Computed values

BaPuBr6 (space group R-3) | r2SCAN+U | mean Bader charge (Ba): 1.62 e | mean Bader charge (Pu): 2.13 e | mean Bader charge (Br): -0.62 e
Ni7Ga3 (space group C2/m) | r²SCAN | mean Bader charge (Ni): -0.17 e | mean Bader charge (Ga): 0.40 e
Sr3US6 (space group R-3c) | r2SCAN+rVV10 | mean Bader charge (Sr): 1.56 e | mean Bader charge (U): 2.15 e | mean Bader charge (S): -1.14 e
Sr2SnO4 (strontium orthostannate) (space group Cmce) | r²SCAN | mean Bader charge (Sr): 1.60 e | mean Bader charge (Sn): 2.55 e | mean Bader charge (O): -1.44 e
Na2RuCl6 (space group P21/c) | r²SCAN | mean Bader charge (Na): 0.90 e | mean Bader charge (Ru): 1.43 e | mean Bader charge (Cl): -0.54 e
RbSb(SO4)2 (space group R32) | r²SCAN | mean Bader charge (Rb): 0.92 e | mean Bader charge (Sb): 2.20 e | mean Bader charge (S): 4.05 e | mean Bader charge (O): -1.40 e
YPd12Bi3 (space group P4/mmm) | r²SCAN | mean Bader charge (Y): 1.75 e | mean Bader charge (Pd): -0.31 e | mean Bader charge (Bi): 0.66 e
Sc5Rh4Ir (space group P4/mmm) | r²SCAN | mean Bader charge (Sc): 1.59 e | mean Bader charge (Rh): -1.55 e | mean Bader charge (Ir): -1.74 e